We ran rev-vdW-DF2 on CH3N on Hf/N-terminated HfN(100) (remark: this method missed its lab check; the program warned about an electronic state) and found that its formation energy (against CH4(g), NH3(g) and H2(g)) is 0.69 eV.
When COOH(ads) on Ir(111) (1.9 CH3C5H4/nm² preadsorbed) (1.61 nm² cell) is calculated with r2SCAN+rVV10//rev-vdW-DF2 (remark: the same calculation in rev-vdW-DF2 missed its lab check on clean surfaces), the formation energy (against H2O(g), CH4(g) and H2(g)) is 0.99 eV.